RhSeI in P6₃mc by DFT (PBE) → calculated min. direct gap 0.92 eV
Mg6AuGa2 in P-62m by DFT (r2SCAN) → net magnetic moment μ 0.00 μB per atom
MoLi₄O₅ in Cc, gap: HSE06, wavelength: 1550, thickness: 500 by an independent-particle absorption spectrum (r2SCAN+rVV10, shifted to HSE06's gap) → calculated optical absorption edge minus bandgap 0.07 eV, spread in the absorption edge across light polarizations 0.11 eV, absorption coefficient at 1550 nm 0.00 per μm, photovoltaic efficiency limit for an absorber thickness of 500 nm 0.1 %, real part of the complex refractive index at 1550 nm 2.17, optical birefringence at 1550 nm 0.146
NaCrTiS4 in Pm by r2SCAN+rVV10 → enthalpy of formation -1.37 eV per atom
Sc₂PdN₂ in I4/mmm by DFT (r2SCAN) → net magnetic moment μ 0.00 μB per atom
hafnium nitride iodide in P2₁/m by hybrid DFT (HSE06) → calculated band gap E_g 3.02 eV
Ti₂PbCaO₆ in R3, wavelength: 1064 by crystal optics for second-harmonic generation (r2SCAN's bands, shifted to HSE06's gap) → walk-off angle ρ for the best phase-matched direction at 1064 nm 2.2 °, optical birefringence at 1064 nm 0.109, min. phase-matched λ_2ω 484 nm
BeRbAs in P6₃/mmc by r2SCAN+rVV10 → enthalpy of formation -0.50 eV per atom
thorium oxycarbonate in Amm2 by PBEsol, harmonic → minimum PBEsol ω_opt at Γ (< 0 if imaginary) 143 cm-1, highest zone-centre vibrational frequency in PBEsol neglecting LO–TO splitting 1444 cm-1, minimum phonon wavenumber over wave vectors that double the unit cell (DFT-PBEsol, negative when imaginary) 47 cm-1, most negative phonon frequency (PBEsol, 0 if no imaginary modes) 0 cm-1, maximum phonon frequency (PBEsol) 1586 cm-1, ⟨ω_ph⟩ from PBEsol 503 cm-1
NaCsSe in P4/nmm by DD-r2SCANH with spin-orbit coupling → calculated band gap E_g 4.03 eV
InPd₂Mg in Fm3̄m by DFT (r2SCAN) → solar-weighted absorptance of a planar surface 24 %, quasi-static Q_LSPR (−ε_1/ε_2) at 633 nm 2.30, spectral reflectance at 633 nm 78 %, luminous transmittance in daylight (10 nm film) 61 %, reflectance difference between polarizations at 633 nm 0 points, principal plasma energy ratio ħω_p,mid/ħω_p,max 1
CdLi₂GeO₄ in I4̄2m by DFT (r2SCAN) → hydrostatic piezoelectric charge coefficient 0.0 pC/N, largest shear piezoelectric strain constant 18.3 pC/N, maximum thickness-shear electromechanical coupling coefficient k² 14.3 %
trisodium trithioarsenite in P2₁3 by DFT (r2SCAN) → maximum thickness-extensional electromechanical coupling k_t² 0.3 %, d_33,max 3.6 pC/N, largest e_33 over all crystal orientations 0.11 C/m², largest transverse piezoelectric stress coefficient e31,f of a film clamped in plane 0.10 C/m², maximum piezoelectric voltage constant g_33 40.9 mV m/N, (e31,f²/ε)_max 0.1 GPa
GeHCl3 in P63 by rev-vdW-DF2 → enthalpy of formation -0.78 eV per atom
LaCuSi in P63/mmc by r2SCAN+rVV10 → density 6.00 g/cm³, E_compound − E_competing phases -86 meV atom⁻¹, cohesive energy 5.06 eV per atom, total density of states (TDOS) at E_F 0.30 per eV per atom
PdZrSi in Pnma by DFT (r2SCAN) → mean atomic volume 16.4 Å³/atom